First-principles data

Compound	System	Method	Remark	log_10 k(100 °C) for barrier crossing by the adsorbed reactant (k in s⁻¹)	log_10 k(200 °C) for barrier crossing by the adsorbed reactant (k in s⁻¹)	log_10 k(300 °C) for barrier crossing by the adsorbed reactant (k in s⁻¹)	log_10 k(400 °C) for barrier crossing by the adsorbed reactant (k in s⁻¹)
α-cristobalite SiO2(101) surface with 4.9 single silanol groups/nm²	reaction Si-O-H* + SiH(NMe2)3 → Si-O-SiH(NMe2)2* + HNMe2 (next cycle's ligand exchange; following O-H* + SiCl4 → O-SiCl3* + HCl and then O-SiCl3* + H2O → O-SiCl2(OH)* + HCl and then O-SiCl2(OH)* + H2O → O-SiCl(OH)2* + HCl and then O-SiCl(OH)2* + H2O → O-Si(OH)3* + HCl; the grafted Si is bonded to one O of the surface), slab area 1.63 nm² per cell	transition-state theory on rev-vdW-DF2//r2SCAN+rVV10	r2SCAN+rVV10 missed its lab check on barriers	4.2	6.0	7.2	8.1